[r2SCAN+rVV10] GaN(10-10), with one NH2 on each top Ga and one H on each top N, after adsorbing 4.1 HF per nm², 0.99 nm² cell: mean Bader charge before modification of surface N bonded to 1 H of the added atoms = -1.31 e, post-modification mean Bader charge of surface N bound to 1 added H = -1.18 e
[r2SCAN+rVV10] a rearranged form of fluorinated α-Al2O3(1-102), with terminal F and bridging F, after adsorbing 4.9 HF per nm², 1.22 nm² cell (remark: a rebuilt layer, which a real surface needn't reach): mean Bader charge before the modification, lifted surface Al bonded to 3 F of the added atoms = 2.62 e, ⟨q_Bader⟩ after modification, lifted surface Al bonded to 3 added F = 2.65 e, mean length of the intact back bonds to F, O before the modification (lifted surface Al bonded to 3 F of the added atoms) = 1.818 Å, mean length of the intact back bonds to F, O after the modification (lifted surface Al bonded to 3 F of the added atoms) = 1.807 Å